With LAK on r²SCAN geometries, we obtain for an In atom (bonded to 4 O; to 5 O without the defect; 2.74 Å from the defect) at an O vacancy (charge 0; the missing O was bonded to 2 In, 1 Ga and 1 Zn; nearest metals Ga at 1.4 Å, In at 2.0 Å, Zn at 2.5 Å, In at 2.7 Å and Zn at 3.2 Å) in amorphous InGaZnO₄ (remark: such values missed their lab check, which had only other elements; a learned potential made the glass) a nuclear quadrupole interaction constant C_Q(¹¹⁵In) of -126 MHz.